Calculated properties

According to DFT (LDA), In5AlP6 in P-4m2 has a volume of 24.0 Å³/atom.
According to DFT-HSE06, MgTlO6I in P312 (at 16 GPa) has a volume of 10.9 Å³/atom.